First-principles data

DFT (r2SCAN) predicts that a single extra Co atom in B- and P-containing silicate glass (BPSG) with 3 B and 2 P per 14 Si (q = 0, average of the lowest-energy sites of the cells) (remark: this method missed its lab check; the glass is a bond-switching model) has a nearest-neighbour distance from Co of 1.87 Å.